Task: estimate the transition-state theory on ωB97M-V//r2SCAN+rVV10 result for the reaction N-H* + MoO2Cl2 → N-MoO2Cl* + HCl at a full inhibitor layer of HCOOH (bound by HCOOH + NH2* → CHO2* + NH3; 4.3 per nm²), less one molecule per cell, on NH<sub>2</sub>/NH-terminated amorphous Si<sub>3</sub>N<sub>4</sub> (4.3 NH<sub>2</sub>/nm², 4.3 NH/nm²) (1.16 nm² cell, gas at 10 Pa) (remark: not checked against measurements; its edge-sharing tetrahedra may be unusually reactive; one patch of a glass that a learned potential made; the slab has a lower form; with estimated vibrations).
Answer: log10 of the net turnover frequency in s⁻¹ at 250 °C, neglecting competing reactions -1.6, log10 of the net turnover frequency in s⁻¹ at 400 °C, neglecting competing reactions -1.1 and log10 of the net turnover frequency in s⁻¹ at 550 °C, neglecting competing reactions -0.9

Q: What does HSE06 ΔSCF on r2SCAN+rVV10 geometries give for an O atom (bonded to H and C, and to Zr of the surface; donating an H bond to O) of intact adsorbed iPrOH on bare (-111) surface of monoclinic ZrO<sub>2</sub> (coverage 0.75 per nm²) (remark: not checked against measurements)?
A: The core-level O 1s binding-energy shift (relative to O bonded to H and C in gaseous iPrOH) is -0.93 eV.

Task: estimate the r2SCAN+rVV10 result for the reaction MoCp2H2 → MoH(C5H5)2* + H* (MoCp2H2 = bis(cyclopentadienyl)dihydridomolybdenum) on amorphous TiO<sub>2</sub> with 4.1×10¹⁴ OH/cm² (1.46 nm² cell) (remark: not checked against measurements; one patch of a glass that a learned potential made).
Answer: ΔE<sub>rxn</sub> (separated reactants → adsorbed products) 0.13 eV

Q: What does ωB97X-D3(BJ) give for gaseous GaOCl (name: chlorooxogallium)?
A: The zero-point vibrational energy (ZPVE) is 0.109 eV.

Task: estimate the r2SCAN+rVV10 result for the reaction BCl3 → BCl2* + Cl* on Si(100)-(2×1), with one H on each dimer atom (1.18 nm² cell).
Answer: B–Si separation at the saddle point for the bond that forms 2.94 Å, Cl–Si separation at the saddle point for the bond that forms 2.18 Å, Si-Si separation in the transition state, bond broken in the reaction 2.79 Å and lower bound on ν<sub>imag</sub> of the transition state 171 cm-1

Q: What does scalar-relativistic CCSD(T) give for an isolated neutral B–La atom pair (lowest electronic state found, relative to the separate atoms) (remark: not checked against measurements; less sure, as one determinant describes the pair poorly)?
A: The interatomic potential energy U(r) at r = 0.5 Å is 604.2 eV.

Q: What does DD-r2SCAN give for interstitial H paired with substitutional W on the Hf site (H<sub>i</sub>–W<sub>Hf</sub>) in ordered Hf<sub>0.5</sub>Zr<sub>0.5</sub>O<sub>2</sub> in #7 (an ordered alloy, in its lowest form at each charge) (remark: the supercell may bias an open shell's anisotropy; not checked against measurements)?
A: The min eig(P<sub>ij</sub>), elastic dipole tensor, q = +1, E<sub>F</sub> − E<sub>VBM</sub> = 0 (positive for expansion) is -5.7 eV, the middle principal elastic dipole moment at charge +1, Fermi level at VBM (sign convention: positive expands the crystal) is 0.0 eV and the elastic dipole tensor, max. principal value (q = +1, E<sub>F</sub> at VBM, > 0 for expansion) is 2.1 eV.

Task: estimate the r2SCAN meta-GGA result for a Zn atom (bonded to 4 O; to 5 O without the defect; 2.49 Å from the defect) at an O vacancy (charge +2; the missing O was bonded to 2 In and 2 Zn; nearest metals In at 2.2 Å, Zn at 2.5 Å, Zn at 2.5 Å, In at 2.7 Å and In at 3.2 Å) in non-crystalline In-Zn oxide of metal composition In:Zn = 1:3 (remark: such values missed their lab check; a learned potential made the glass).
Answer: ⁶⁷Zn NQCC (C_Q) 57.1 MHz and quadrupolar asymmetry 0.03

Task: estimate the ωB97X-D3(BJ) result for the reactant complex of the gas-phase reaction HfCpCl3 + SiF(OSiH3)3 → HfCpCl2F + SiCl(OSiH3)3 (singlet; second reactant: a molecular model of a fluoride; surface modeled: silica).
Answer: d(Si–Cl) for the bond formed by the reaction 3.50 Å and Mayer bond order of the Si–Cl bond formed in the reaction 0.03

Task: estimate the r2SCAN meta-GGA result for an In atom (bonded to 5 O; 3.06 Å from the defect) at an O vacancy holding two H (charge 0; as two H on metals; the missing O was bonded to 1 In and 2 Ga; nearest metals Ga at 1.8 Å, In at 2.2 Å, Ga at 2.5 Å, Ga at 2.9 Å and Ga at 3.5 Å) in non-crystalline In-Ga oxide of metal composition In:Ga = 3:1 (remark: not checked against measurements; a learned potential made the glass; with the core hole its sign may differ).
Answer: In 1s binding energy shift without final-state effects, relative to the In average in the defect-free film -0.37 eV and change in the atom's initial-state In 1s binding energy on introducing the defect -0.18 eV

Task: estimate the HSE06 on r2SCAN geometries result for an O atom (bonded to 1 In and 2 Ga; to 2 In and 1 Ga without the defect; 2.89 Å from the defect) at an O vacancy (charge 0; the missing O was bonded to 1 Ga and 2 Zn; nearest metals Ga at 1.4 Å, Zn at 1.8 Å, Zn at 1.9 Å, Ga at 2.9 Å and Ga at 3.0 Å) in InGaZnO<sub>4</sub> quenched into the amorphous state at 3 K ps⁻¹ (remark: such values missed their lab check; a learned potential made the glass; the sign means little, as η is near 1).
Answer: ¹⁷O quadrupolar coupling constant C_Q -3.82 MHz

Q: What does r2SCAN+rVV10 give for the etch step (*O)3SiF + HCl(g) + NH3(g) → (*O)2SiClF + *OH + NH3(g) (HCl breaking the Si-O back bond, with NH3 as the proton's relay) on amorphous SiO2 with 4.1 OH per nm² (at the Si that starts bonded to F at 1.58, O at 1.60, O at 1.61 and O at 1.63 Å, whose 1.63 Å bond breaks, 1.45 nm² cell) (remark: one patch of a glass that a learned potential made; one site of one small amorphous model; the reference surface relaxed to a lower form; the surface is metastable, as it has a lower form)?
A: The shift in the out-of-plane dipole per cell relative to the pre-step surface (positive toward vacuum, after reaction and loss of any volatile product) is -0.10 e Å.

Q: What does RPBE on r2SCAN geometries give for substitutional Ni on the Cu site (Ni<sub>Cu</sub>) in CuAl<sub>2</sub> in #140 (rich limits set by the pure elements or spontaneous vacancies, ignoring other compounds) (remark: not checked against measurements)?
A: The defect formation energy of dissolved Ni, Cu-rich chemical potentials, bulk Ni reference is -0.88 eV and the defect formation energy of dissolved Ni, Al-rich chemical potentials, bulk Ni reference is -1.34 eV.

Q: What does DFT-LDA give for monolayer NbOBr<sub>2</sub> in the NbOI<sub>2</sub> structure (at +4% strain along the metal-oxygen chain axis with the other axis held, relaxed from a polar start) (remark: not checked against measurements)?
A: The E<sub>VBM</sub> − E<sub>vac</sub> (top side) is -5.813 eV and the conduction band edge E<sub>c</sub> relative to the vacuum level on the upper side is -4.815 eV.

Q: What does transition-state theory on HSE06-D3(BJ)//r2SCAN+rVV10 give for the reaction O-H* + MoO2Br2 → O-MoO2Br* + HBr on amorphous Ta<sub>2</sub>O<sub>5</sub> with 4.7×10¹⁴ OH/cm² (1.27 nm² cell, gas at 10 Pa) (remark: r2SCAN+rVV10 missed its lab check on sticking probabilities; a lower path may exist; includes a surface proton's move; one patch of a glass that a learned potential made; the product isn't quite the equation's; the slab has a lower form; with estimated vibrations)?
A: The log10 of the net turnover frequency in s⁻¹ at 150 °C, neglecting competing reactions is 4.2, the log10 of the net turnover frequency in s⁻¹ at 250 °C, neglecting competing reactions is 4.1, the log10 of the net turnover frequency in s⁻¹ at 350 °C, neglecting competing reactions is 4.1 and the log10 of the net turnover frequency in s⁻¹ at 450 °C, neglecting competing reactions is 4.1.

Q: What does HSE06 on r2SCAN geometries give for an extra Sb atom in amorphous Al2O3 (Fermi level at mid-gap) (remark: not checked against measurements; a learned potential made the glass)?
A: The energetically favored charge state is 1 e.

Q: What does LAK on r2SCAN geometries give for an O atom (neighbours Zn at 2.01 Å (which has 4 O), Ga at 2.09 Å (5 O), In at 2.16 Å (6 O), In at 2.31 Å (6 O); 2.51 Å from the defect) at interstitial H (charge 0; as H on metal; nearest metals Zn at 1.7 Å, Ga at 1.9 Å, In at 2.9 Å, Ga at 3.1 Å and In at 3.1 Å) in amorphous phase of In-Ga-Zn-O with 2:2:1 cation stoichiometry (remark: a learned potential made the glass; the structure isn't a minimum in HSE06; this form is never the stable one in HSE06)?
A: The N<sub>s</sub>↑ − N<sub>s</sub>↓ in the atom's PAW sphere is 0.003 electrons and the p-electron spin moment of the atom within its PAW sphere is 0.121 electrons.

Q: What does LC-ωPBE-D3(BJ)/SMD//B3LYP-D4 give for the aqueous cleavage of the Si-H bond of Si(GeH3)3-H (a cluster model of SiGe) by OH⁻ (3 further explicit waters, etchant at 1 mol/L, associative path) (remark: this method missed its lab check)?
A: The ΔG of the reactant complex vs. separated reactants (25 °C) is 32.0 kJ/mol, the G<sub>rel</sub> of the 1st TS (forming Si–O bond, 25 °C, zero at separated reactants) is 63.0 kJ/mol, the free energy of intermediate 1 (adduct) at 25 °C with respect to the separated reactants is 43.5 kJ/mol, the ΔG(isolated reactants → transition state 2) for cleavage of the Si–H bond at 25 °C is 87.1 kJ/mol, the second-intermediate free energy referenced to the free reactants (bond broken, entering group bonded to the centre, 25 °C) is 70.1 kJ/mol and the ΔG of the product complex vs. separated reactants (25 °C) is -51.1 kJ/mol.

Q: What does ωB97M-V//ωB97X-D3(BJ) give for gaseous AlClBr2 (name: dibromochloroaluminium)?
A: The Al-centred 3s character of the orbital holding the additional electron in the structurally relaxed anion is 37 %, the Al-centred 3p character of the orbital holding the additional electron in the structurally relaxed anion is 26 %, the Br-centred 4p character of the orbital holding the additional electron in the structurally relaxed anion is 20 %, the Cl-centred 3p character of the orbital holding the additional electron in the structurally relaxed anion is 8 %, the fraction of the relaxed anion's excess-electron orbital outside the occupied free-atom shells is 9 % and the root-mean-square radius of the excess electron's orbital at the optimized anion geometry is 2.1 Å.

Q: What does r2SCAN + dilute-defect thermodynamics give for Zr vacancy in Zr4Al3 in P6/mmm (site of multiplicity 2 and symmetry -6m2) (remark: this method missed its lab check on diffusion in compounds; uses lower magnetic states in which it wasn't relaxed)?
A: The Arrhenius formation energy at 300 °C at exact stoichiometry is 3.83 eV, the effective formation energy at 300 °C with 0.2 at.% excess Al is 3.15 eV and the effective formation energy at 300 °C with 0.2 at.% excess Zr is 4.51 eV.

Q: What does r2SCAN+rVV10 on rescaled rev-vdW-DF2 geometries give for Ga in place of one Mo atom 2.3 Å below the Mo/Si-terminated tetragonal MoSi2(110) surface (remark: the same calculation in rev-vdW-DF2 missed its lab check on pure metals)?
A: The substitution energy of Ga for Mo (Ga referenced to gas-phase GaH<sub>3</sub> minus 3/2 H<sub>2</sub>, Mo to solid Mo) is 2.40 eV and the seg. energy (ref. like site at depth 4.6 Å, negative favors this site) is -0.56 eV.

Q: What does r2SCAN+rVV10//rev-vdW-DF2 give for the elementary step CHCH(O)CHC* + * → CCHCH(C)O* + H* on Ir(111) (remark: the same calculation in rev-vdW-DF2 missed its lab check)?
A: The intrinsic activation energy of the surface step, from the adsorbed reactant is 0.52 eV.

Task: estimate the RPBE result for the Σ5 (310)[001] symmetric tilt coincidence-site-lattice boundary in CsCl-type NiAl with Mg occupying the Al site (one solute atom per 0.78 nm²) (remark: not checked against measurements).
Answer: change in ideal work of separation per segregant atom, Rice-Wang thermodynamic model, segregant at its most favourable site on either fracture surface (negative if embrittling) -0.54 eV

Q: What does CCSD(T)//ωB97X-D3(BJ) give for gaseous AlH(OH) (name: hydrido(hydroxo)aluminium) (remark: not checked against measurements)?
A: The IP_vert is 7.88 eV, the adiabatic IE is 7.05 eV, the VEA is 0.84 eV, the adiabatic electron affinity is 1.10 eV and the negative-ion vertical detachment energy is 1.49 eV.

Q: What does optB88-vdW//rev-vdW-DF2 give for the reaction Ru(C6H6)(chd)* + O* → Ru(cyclo[CH2CHCHCHCHCH])(C6H6)* + OH* on Ru(0001) precovered with 7.5 O per nm² (1.59 nm² cell, chd: 1,3-cyclohexadiene) (remark: the same calculation in rev-vdW-DF2 missed its lab check on clean surfaces' barriers)?
A: The E<sub>act</sub> vs. separately adsorbed reactants is 1.25 eV.

Task: estimate the LAK on r2SCAN geometries result for an In atom (bonded to 5 O at 2.09 to 2.21 Å) in amorphous phase of In-Ga-Zn-O with 4:1:1 cation stoichiometry (defect-free, quenched sample 1) (remark: such values missed their lab check, which had only other elements; a learned potential made the glass).
Answer: ¹¹⁵In NMR quadrupolar coupling parameter C_Q 123 MHz

Q: What does harmonic transition-state theory on r2SCAN+rVV10//rev-vdW-DF2 give for the fragmentation of surface-bound Al(CH<sub>3</sub>CH(CH<sub>2</sub>)CH<sub>3</sub>)3Cl into Al(CH<sub>3</sub>CH(CH<sub>2</sub>)CH<sub>3</sub>)2Cl and CH<sub>3</sub>CH(CH<sub>2</sub>)CH<sub>3</sub> adsorbates on the aluminum-terminated (100) face of RuAl (remark: the same calculation in rev-vdW-DF2 missed its lab check on barriers; only an estimate, as no saddle converged)?
A: The log10 of the forward rate constant in s⁻¹ at 200 °C is 3.7, the log10 of the forward rate constant in s⁻¹ at 300 °C is 5.5, the log10 of the forward rate constant in s⁻¹ at 400 °C is 6.7 and the log10 k<sub>b</sub> (s⁻¹ per site, unit coverages) at 300 °C is 1.2.

Q: What does r2SCAN+rVV10 give for monoclinic ZrO<sub>2</sub>, space group P21/c, doped with aluminum (6.25% of cation sites) and containing 1.56% compensating oxygen vacancies (clamped to the polar phase's (001) plane at -1% biaxial strain, in its own lowest orientation, one quasi-random Zr30Al2O63 cell) (remark: not checked against measurements)?
A: The calculated energy gap (counting any defect levels) is 4.13 eV.

Q: What does PBE0-D3(BJ)/SMD//B3LYP-D4 with no outer waters give for the aqueous conversion of [Fe(C3H5NO2S)(H2O)3]⁺ (octahedral, sextet, ligand bound by 1 amine N, 1 carboxyl O and 1 thiol S) to [Fe(C3H5NO2S)(H2O)4]⁺ (octahedral, sextet, ligand bound by 1 carboxyl O and 1 thiol S) (balanced by liquid water; ligand, in any protonation state: L-cysteinate) (remark: not checked against measurements; a ligand is largely a radical, so the oxidation state is only formal)?
A: The standard Gibbs free energy change at 25 °C is 23.5 kJ/mol.

Q: What does r2SCAN + T-matrix and Boltzmann transport give for substitutional C on the Ga site (C<sub>Ga</sub>) in 3C-GaP (charge +1, no free-carrier scattering, 1e20 defects/cm³) (remark: this method missed its lab check on dopants that give free carriers)?
A: The κ<sub>L</sub> (300 K, defect mass perturbation only) is 71.1 W/m-K.

Q: What does r2SCAN-D4//PBE0-D3(BJ) give for the gas-phase reaction SbH2Cl → SbH2 + Cl?
A: The bond dissociation energy at 298 K (as an enthalpy) is 315.7 kJ/mol.

Task: estimate the rev-vdW-DF2 result for an adlayer of AlF on Mo(111) (1.2 nm² cell) (remark: not checked against measurements).
Answer: average adsorption energy per adsorbate at a coverage of 13.3 nm⁻² (negative if bound) -2.86 eV